Q: What does optB88-vdW//rev-vdW-DF2 give for the reaction Ru(tmm)(CO)3* → Ru(tmm)(CO)2* + CO* on Ru(0001) precovered with 1.9 tmm per nm² (1.59 nm² cell, tmm: trimethylenemethane) (remark: the same calculation in rev-vdW-DF2 missed its lab check on clean surfaces' barriers; the clean surface's value is doubtful)?
A: The transition-state energy relative to that on the clean surface, both referenced to the gas phase is 0.04 eV.